Calculated properties

According to RPBE, P diffusion in bulk Mo (remark: the same calculation in r2SCAN missed its lab check) has an energy barrier for migration of the pair formed by P on a Mo site and a Mo vacancy of 1.18 eV and a migration barrier of the P interstitial or interstitialcy of 0.31 eV.